Computed values

We ran r²SCAN+rVV10 on tetragonal (P42/nmc) HfO₂ with S on 1.56% of the anion sites (variable-cell relaxation to zero stress, Hf₃₂O₆₃S supercell) (remark: the tetragonal cell is distorted, and is tetragonal only on average) and found that its average Bader charge per Hf atom is 2.72 e, its average Bader charge per O atom is -1.36 e and its average Bader charge per S atom is -1.19 e.